| Formula | Case | Theory | Remark | Initial-state Ga 1s binding-energy shift (relative to its element's mean in the defect-free film) [eV] | Initial-state Ga 1s binding-energy shift (relative to the same atom without the defect) [eV] |
|---|---|---|---|---|---|
| InGaZnO4 (amorphous, quench rate = 270 K/ps) | Ga atom (bonded to 4 O; 3.00 Å from the defect) at interstitial H (charge -1; as H on metal; nearest metals Zn at 1.7 Å, In at 1.8 Å, Ga at 3.0 Å, Zn at 3.0 Å and Ga at 3.5 Å) | r2SCAN | not checked against measurements; a learned potential made the glass; usually not the lowest form at this charge; without the cell's charged background, about 0.2 eV higher per unit of positive charge; with the core hole its sign may differ | 0.53 | -0.15 |
| non-crystalline In–Ga–Zn oxide with [In]:[Ga]:[Zn] = 1:3:2 | Ga atom (bonded to 5 O; 3.46 Å from the defect) at an O vacancy holding one H (charge -1; as H on metal; the missing O was bonded to 2 In, 1 Ga and 1 Zn; nearest metals In at 2.0 Å, In at 2.2 Å, Ga at 2.2 Å, Zn at 2.3 Å and Ga at 3.5 Å) | r2SCAN | not checked against measurements; a learned potential made the glass; metals trap two of the electrons, and in HSE06 such forms are almost never as stable as charge +1; without the cell's charged background, about 0.2 eV higher per unit of positive charge; with the core hole its sign may differ | 0.38 | -0.01 |